DFT results

Q: What does DFT-HSE06 give for a neutral Ir-on-Y antisite (next to 2 Fe, 10 Ga, 3 Ir and 2 Y) in Y2FeIrGa4 (Amm2) (32-atom simulation cell) (remark: not the ground state)?
A: The DOS near EF (about ±0.4 eV) is 0.320 states/eV per atom, the spin polarisation near the Fermi level is 1.59 %, the cell spin magnetic moment is 11.15 Bohr magnetons and the highest spin magnetic moment among all atomic sites is 3.134 Bohr magnetons.